Simulation summary

Compound & Case & Method & Remark & Common logarithm of the net per-site reaction rate in s⁻¹ at 150 °C, competition from other reactions ignored & Common logarithm of the net per-site reaction rate in s⁻¹ at 250 °C, competition from other reactions ignored & Common logarithm of the net per-site reaction rate in s⁻¹ at 350 °C, competition from other reactions ignored & Common logarithm of the net per-site reaction rate in s⁻¹ at 450 °C, competition from other reactions ignored \\
\hline
bare Mo(110) & reaction C5H14NSi* → CH2* + C4H12NSi* at a full inhibitor layer of (dimethylamino)trimethylsilane (bound by SiMe3(NMe2) → SiC5H14N* + ½ H2; 2.0 per nm²), 1.54 nm² cell & transition-state theory on optB88-vdW//r2SCAN+rVV10 & r2SCAN+rVV10 missed its lab check on layers' densities and losses; faster ways of decomposing weren't searched; the product can fall back, so it assumes a further step that takes 1 s; the products may lie far above their lowest places; with estimated vibrations & 1.4 & 1.0 & 0.7 & 0.4 \\